First-principles data

Formula	Symmetry	System	Method	Result
orthorhombic ZrMo2O8	-	+1% uniaxial strain parallel to [001]	DFT-r2SCAN	longest Mo–neighbour distance in the first coordination sphere 1.811 angstrom; ⟨ε⊥⟩ -0.295 %
orthorhombic Mo1 Nb5	Cmmm, no. 65	-1.2% uniaxial strain parallel to [010]	DFT-r2SCAN	longest Mo–neighbour distance in the first coordination sphere 2.857 angstrom; ⟨ε⊥⟩ 0.125 %
orthorhombic Co2 Mo1	Cmcm, no. 63	at 15 GPa	DFT-r2SCAN	longest Mo–neighbour distance in the first coordination sphere 2.554 angstrom; (V − V0)/V0 -4.699 %
Pt2Mo-type MoNi2	-	biaxially strained by -1.5% in the (001) plane	DFT-r2SCAN	longest Mo–neighbour distance in the first coordination sphere 2.564 angstrom; lattice strain Δd/d0 of the (001) planes 1.236 %
β-HfMo2O8	-	+3% uniaxial strain parallel to [100]	DFT-HSE06	longest Mo–neighbour distance in the first coordination sphere 2.051 angstrom; ⟨ε⊥⟩ -1.416 %
orthorhombic Ge1 Hf1 Mo1	Pnma, no. 62	biaxially strained by +1% in the (010) plane	DFT-r2SCAN	longest Mo–neighbour distance in the first coordination sphere 2.755 angstrom; lattice strain Δd/d0 of the (010) planes -1.103 %
orthorhombic Mo1 O8 V2	Cmm2, no. 35	+2% uniaxial strain parallel to [100]	DFT-r2SCAN	longest Mo–neighbour distance in the first coordination sphere 1.898 angstrom; ⟨ε⊥⟩ -0.834 %
monoclinic Mo1 Ta10 W1	C2/m, no. 12	biaxially strained by -1.5% in the (001) plane	DFT-r2SCAN	longest Mo–neighbour distance in the first coordination sphere 2.844 angstrom; lattice strain Δd/d0 of the (001) planes 1.707 %
MoP2	Cmc21	-	DFT-r2SCAN	longest Mo–neighbour distance in the first coordination sphere 2.509 angstrom
orthorhombic Mo1 Pt2	Immm, no. 71	biaxially strained by -0.8% in the (100) plane	DFT-r2SCAN	longest Mo–neighbour distance in the first coordination sphere 2.778 angstrom; lattice strain Δd/d0 of the (100) planes 0.642 %